First-principles data

vdW-DF2 gives neutral Al$_{\mathrm{Ti}}$ (site 3 of 5) in Ti$_{5}$NbAl$_{2}$C$_{4}$ (space group #156) (48-atom supercell) a DOS near E$_{F}$ (about ±0.4 eV) of 0.330 states/eV per atom.